Simulation summary

Crystal, Space group, Case, Method, Surface energy [J/m2]
chromium zirconium tantalum carbide (CrZrTaC3), "Imm2, no. 44", "(010) surface, 4.5 Å thin film", r2SCAN, 1.62